Simulation summary

crystal & symmetry & method & ratio of absorption cross-section to particle volume for a small sphere suspended in water at wavelengths of 400 to 700 nm [μm²/μm³] & ratio of absorption cross-section to particle volume for a small sphere suspended in water at wavelengths of 700 to 1350 nm [μm²/μm³] \\
\hline
hexagonal HfPdIn & #189 & r²SCAN & 13 & 3.6 \\
orthorhombic Rh₂IrZn₈ & #71 & r²SCAN & 19 & 5.4 \\
orthorhombic La₃Cu₃Au₂ & #63 & r²SCAN & 26 & 4.5 \\
trigonal Ca₃LaPt₈ & #156 & r²SCAN & 16 & 4.6 \\
tetragonal Y₂Ir₅InGa₂ & #127 & r²SCAN & 17 & 4.4 \\
tetragonal Fe₂CoCuN & #123 & r²SCAN & 15 & 6.8 \\
orthorhombic Pd₈In₂Ga & #71 & r²SCAN & 21 & 4.8 \\
trigonal CuZnSe₂ & #156 & r²SCAN & 7.3 & 31 \\
orthorhombic Sc₆Rh₅Si & #65 & r²SCAN & 21 & 5.3 \\
monoclinic CaNiCu & #8 & r²SCAN & 19 & 6.2 \\
rhombohedral La₃Mg₇In₂ & #166 & r²SCAN & 19 & 4.1 \\
NiCu2Zn & I-4m2 & r²SCAN & 19 & 4.8 \\